DFT results

[r²SCAN+rVV10] clean Co(0001), surface Co atom (bonded to 9 Co, and to B of the adsorbate; level with the adsorbate-free surface's top heavy atom) beside the adsorbed product of the step BH3 → BH2* + H*, adsorbate coverage of 1.19 per nm² (remark: the product may have lower forms): min. Co-Co bond distance = 2.42 angstrom, maximum Co–Co bond length = 2.51 angstrom, cobalt–boron bond distance to the adsorbate = 2.11 angstrom